DFT results

rhombohedral BiPbSbSn (space group #160), at a pressure of 1.5 GPa by WC (remark: doubtful) -> Fermi-surface average of v$_{F}$ 8.558 10⁵ m/s
cubic FeTi (space group #221), +3.6% biaxial strain in (001), no Poisson relaxation by LDA -> Fermi-surface average of v$_{F}$ 3.856 10⁵ m/s
moncheite (PtTe$_{2}$), +2% biaxial strain in (10-10), no Poisson relaxation by PBE+D3(BJ) (remark: doubtful) -> Fermi-surface average of v$_{F}$ 5.255 10⁵ m/s
cubic In$_{2}$LiSn (space group #225) by PBEsol (remark: doubtful) -> Fermi-surface average of v$_{F}$ 6.665 10⁵ m/s
Heusler AlFe$_{2}$Mn, +2.4% strain along the [110] axis, no transverse cell relaxation by PBEsol (remark: not the ground state) -> Fermi-surface average of v$_{F}$ 1.223 10⁵ m/s, maximum local spin moment 2.267 μB, strain energy 8.095 meV atom⁻¹, uniaxial stress (tension positive) 9.629 GPa
AuCu3-type ScIn3 (space group Pm-3m), -2.4% uniaxial strain along [111] by PBE (remark: doubtful) -> Fermi-surface average of v$_{F}$ 5.695 10⁵ m/s
InSbPAs (space group Pmm2), -0.75% biaxial strain in the (010) plane by PBEsol (remark: doubtful) -> Fermi-surface average of v$_{F}$ 6.529 10⁵ m/s
hexagonal Ru (space group #194) by r2SCAN -> Fermi-surface average of v$_{F}$ 5.329 10⁵ m/s
tetragonal Al$_{3}$Cu (space group #123) by WC (remark: doubtful) -> Fermi-surface average of v$_{F}$ 10.28 10⁵ m/s
orthorhombic BiIn (space group #59) by LDA (remark: doubtful) -> Fermi-surface average of v$_{F}$ 9.761 10⁵ m/s
tetragonal CuI$_{2}$ (space group #123) by PBE+D3(BJ) -> Fermi-surface average of v$_{F}$ 5.764 10⁵ m/s, c$_{11}$ 89.25 GPa, c$_{12}$ 36.88 GPa, c$_{13}$ -0.61 GPa, c$_{33}$ 16.45 GPa, c$_{44}$ -2.28 GPa
tetragonal ZnZr$_{2}$ (space group #139) by PBE (remark: doubtful) -> Fermi-surface average of v$_{F}$ 3.185 10⁵ m/s
orthorhombic BaSi (space group #63), at a pressure of 1 GPa by PBE (remark: doubtful) -> Fermi-surface average of v$_{F}$ 3.021 10⁵ m/s
MnFeTe2 (space group P-3m1), +1% uniaxial strain along [0001] by PBE -> Fermi-surface average of v$_{F}$ 3.557 10⁵ m/s, maximum local spin moment 3.556 μB
Ti2SiGe (space group P-6m2), -2.4% biaxial strain in the (0001) plane by r2SCAN -> Fermi-surface average of v$_{F}$ 3.730 10⁵ m/s, strain energy 9.337 meV atom⁻¹, avg. in-plane stress (+ = tension) -3.432 GPa
hexagonal NaSb (space group #194) by PBE+D3(BJ) (remark: doubtful) -> Fermi-surface average of v$_{F}$ 3.771 10⁵ m/s